Crystal & Symmetry & Case & Method & Result \\
\hline
Ti$_2$S & P6$_3$/mmc & lattice parameters set to Hf$_2$S values & DFT-r2SCAN & ⟨d$_{NN}$⟩ 2.615 Å; average distance from the Ti site to its 3 nearest neighbors 2.615 Å \\
NiSi & Pmmn & +3.38% shear strain between [001] and [010] & DFT-r2SCAN & ⟨d$_{NN}$⟩ 2.330 Å; minimum first-shell coordination distance d$_{min}$ of Ni 2.330 Å; longest Ni bond length in the first coordination shell 2.687 Å \\
LaCu$_2$BiO$_2$S$_2$ & P4mm & lattice parameters set to LaCu$_2$BiO$_2$Se$_2$ values & DFT-PBEsol & ⟨d$_{NN}$⟩ 2.356 Å; average distance from the S site to its 4 nearest neighbors 2.411 Å \\
Hf$_2$TiTe$_6$ & P$\bar{3}$m1 & (0001) biaxial strain, ε$_∥$ = +2%, ε$_⊥$ = 0 & r2SCAN+D3(BJ) & ⟨d$_{NN}$⟩ 2.860 Å; minimum first-shell coordination distance d$_{min}$ of Te 2.810 Å; longest Te bond length in the first coordination shell 2.886 Å \\
MgGa2GeN4 & I-42m & on the lattice of MgAl2GeN4 & DFT-r2SCAN & ⟨d$_{NN}$⟩ 1.887 Å; average distance from the Ga site to its 4 nearest neighbors 1.929 Å \\
LaMg & Imma & on the lattice of LaIn & DFT-r2SCAN & ⟨d$_{NN}$⟩ 3.233 Å; average distance from the Mg site to its 2 nearest neighbors 3.098 Å \\
fcc platinum & - & (111) biaxial strain, ε$_∥$ = +2.25%, ε$_⊥$ = 0 & DFT-r2SCAN & ⟨d$_{NN}$⟩ 2.807 Å; minimum first-shell coordination distance d$_{min}$ of Pt 2.807 Å; longest Pt bond length in the first coordination shell 2.849 Å \\
Heusler Co$_2$FeSi & - & (001) biaxial strain, ε$_∥$ = +2.25%, ε$_⊥$ = 0 & DFT-r2SCAN & ⟨d$_{NN}$⟩ 2.461 Å; minimum first-shell coordination distance d$_{min}$ of Si 2.461 Å; longest Si bond length in the first coordination shell 2.461 Å \\